Compound & Symmetry & Method & 450 nm reflectance [%] & 550 nm reflectance [%] & 633 nm reflectance [%] & 650 nm reflectance [%] \\
\hline
monoclinic Sc$_6$ZnS$_5$ & C2/m, monoclinic & r²SCAN & 40 & 54 & 58 & 59 \\